We ran r2SCAN on cubic VPaBa₂O₆ (Fm3̄m) and found that its field gradient Vzz (Ba) is 1.21 ×10²¹ V/m², its field gradient's asymmetry (Ba) is 0.00, its quadrupole coupling size (Ba) is 6.91 MHz, its highest NQR line (Ba) is 3.45 MHz, its field gradient Vzz (V) is -7.41 ×10²¹ V/m² and its field gradient's asymmetry (V) is 0.00. When Li4PtRuO6 (C2) is calculated with r2SCAN, the nearest neighbours (Ru–O) is 1.99 Å, the nearest neighbours (Pt–O) is 2.02 Å and the nearest neighbours (Li–O) is 2.07 Å. We ran r2SCAN on LaRhSb (Pnma) and found that its colour CIELAB (L*) is 71, its colour CIELAB (a*) is -2, its colour CIELAB (b*) is -2 and its colour CIELAB (C*) is 2. We ran r2SCAN on orthorhombic Ga₄Pd₅Y₂ (Fmmm) and found that its states at the Fermi level per eV per atom of its element (Y 4d) is 0.86, its states at the Fermi level per eV per atom of its element (Pd 4d) is 0.28, its states at the Fermi level per eV per atom of its element (Ga 4s) is 0.045 and its states at the Fermi level per eV per atom of its element (Ga 4p) is 0.50.